formula & symmetry & functional & volume by a learned potential, on a structure that it relaxed and DFT didn't [Å³ per atom] & formation energy by a learned potential, on a structure that it relaxed and DFT didn't [eV per atom] & energy above rivals by a learned potential, on a structure that it relaxed and DFT didn't [meV per atom] \\
\hline
LiCuGe & Cmcm & a learned potential, on a structure that the potential relaxed and DFT didn't & 13.57 & -0.183 & 56 \\
PrMn$_{2}$As$_{3}$O$_{12}$ & P2 & a learned potential, on a structure that the potential relaxed and DFT didn't & 11.10 & -2.022 & 38 \\